Computed values

* PbSbAsO6 [P312, trigonal], +2.4% biaxial strain in the (0001) plane, other dimensions held: PET-OMAD-S (machine-learned potential) elastic strain energy 16.27 meV per atom, half-trace of the in-plane stress tensor (compression negative) 7.456 GPa